We ran rev-vdW-DF2 on the fragmentation of surface-bound Mo(NH$_{3}$)F into surface-bound MoF and NH$_{3}$ on the (001) face of beta-Mo$_{2}$N terminated by molybdenum and nitrogen and found that its Mo-N bond length in the transition state (breaking bond) is 2.46 Å, its abs(ν$_{imag}$) at the TS, rigid slab is 112 cm⁻¹, its q$_{Bader}$(ads) at the TS is 0.05 e and its zero-point energy correction to the forward activation energy is -0.02 eV.